First-principles data

* wurtzite ZnO (0001) slab model (space group P63mc, 7 cation layers, no substrate), p(2×2), +P face capped with 2 OH⁻ and −P face with 2 H⁺, 1 Mg on Zn sites per 36 Å², dopants in the top cation layer of the +P face: LDA on r2SCAN+rVV10 geometries (remark: the same calculation in r2SCAN+rVV10 missed its lab check) segregation energy from the film's middle (negative if favorable) -0.312 eV per Mg
* C2/m β-Ga2O3 as a free-standing (100) film of 6 cation layers, orientation referred to a 12.2 × 3.0 × 5.8 Å cell, 2×1 in-plane repeat, clean slab, 2 Mg replacing Ga and 1 O vacancy per 35 Å² lateral cell, dopants in the second cation plane: r2SCAN+rVV10 (remark: this method missed its lab check) segregation energy from the film's middle (negative if favorable) -0.111 eV per Mg
* isolated slab with 6 metal-atom layers built from bulk ferroelectric Pca21 ZrO2 in the (001) orientation, polar c axis, 1×2 cell, 2 OH⁻ on the P+ face and 2 H⁺ on the P− face, 1 Mg_Zr + 1 V_O per 53 Å² cell, Mg in the outermost cation layer of the P+ face: PBEsol on r2SCAN+rVV10 geometries (remark: the same calculation in r2SCAN+rVV10 missed its lab check; the doped film is only metastable; includes a lasting rearrangement of the host; the doped film is only metastable with the dopants in the middle; includes a rearrangement of a face with the dopants in the middle) segregation energy from the film's middle (negative if favorable) -0.124 eV per Mg
* isolated slab with 6 metal-atom layers built from bulk ferroelectric Pca21 Hf0.5Zr0.5O2 in the (001) orientation, polarization along c, alternating Hf and Zr planes, 1×2 surface cell, 2 × (OH⁻ on +P, H⁺ on −P), 1 Mg on Hf sites and 1 O vacancy per 53 Å² cell, dopants in the surface cation layer on the +P side: r2SCAN+rVV10 (remark: this method missed its lab check; the doped film is only metastable with the dopants in the middle; includes a rearrangement of a face with the dopants in the middle) segregation energy from the film's middle (negative if favorable) -0.718 eV per Mg